Computed values

HSE gives Gd₃RbS₆Tl₂ (No. 12) an incompressibility of 45 GPa.
PET-OMAD-S (machine-learned potential) predicts that BN₃Zr₄ (No. 221) has a lowest ω_opt(Γ) (< 0 if imaginary) of 189.5 cm-1.
GGA-PBEsol predicts that Al₂Ir (No. 47) has a density of states within about 0.2 eV of the Fermi energy of 0.316 states/eV per atom, a VRH shear modulus G of 85.79 GPa, an E_VRH of 221.9 GPa, a Poisson's ratio (Voigt–Reuss–Hill average) of 0.293, a polycrystalline longitudinal sound velocity of 5.515 km/s and a transverse sound velocity v_t of the polycrystalline aggregate of 2.983 km/s.
PET-OMAD-S (machine-learned potential) gives AgCuZn₂ (No. 123) (remark: without LO-TO splitting) a highest optical phonon frequency at Γ of 192 cm-1.
HSE predicts that Cd2SiS4 (I-42m) (on the lattice of Hg2SiS4) has a calculated direct gap E_g,dir of 3.638 eV.
MS1 gives NiCu3 (Pmmm) an atomic volume of 11 Å³/atom.
GGA-PBEsol gives FrInTe₂ (No. 194) an incompressibility of 29 GPa.
HSE12s predicts that BaF₆Pb (No. 148) (strained +6.75% in shear between [11̄00] and [0001]) has a calculated direct gap E_g,dir of 5.977 eV.